Calculated properties

compound, symmetry, theory, result, measured
Mn2Pt3(CN)6, P-31m, DFT-r2SCAN, ρ 5.83 g/cm3; cohesive energy per atom 5.71 eV/atom; DOS at E_F 0.069 per eV per atom, -
Zr6FeSn2, P-62m, DFT-r2SCAN, ρ 7.19 g/cm3; decomposition energy (negative if stable) 25 meV/atom; cohesive energy per atom 5.42 eV/atom; DOS at E_F 0.96 per eV per atom, -
Rb2AgFeCl6, I4/m, r2SCAN+rVV10, ρ 3.57 g/cm3; decomposition energy (negative if stable) -27 meV/atom; cohesive energy per atom 3.35 eV/atom, -
NaFePdF6, P312, r2SCAN+U, ρ 4.09 g/cm3; decomposition energy (negative if stable) 31 meV/atom, -
Sc3Hg4C, Immm, DFT-r2SCAN, ρ 9.68 g/cm3; decomposition energy (negative if stable) 29 meV/atom; cohesive energy per atom 3.08 eV/atom; DOS at E_F 0.66 per eV per atom, -
BaZr(BO3)2, R-3, DFT-r2SCAN, ρ 4.37 g/cm3; cohesive energy per atom 6.89 eV/atom, -
BaMn2Ni2As3, Cmc21, DFT-r2SCAN, ρ 6.41 g/cm3; decomposition energy (negative if stable) 146 meV/atom; cohesive energy per atom 3.89 eV/atom; DOS at E_F 0.45 per eV per atom, -
γ-PdCl2, -, r2SCAN+rVV10, ρ 4.53 g/cm3; cohesive energy per atom 3.07 eV/atom, "PdCl2 (orthorhombic, Pnnm): density 4 g/cm³ (291 K); PdCl2 (phase not stated): cohesive energy 2.83 eV per atom (heats of formation)"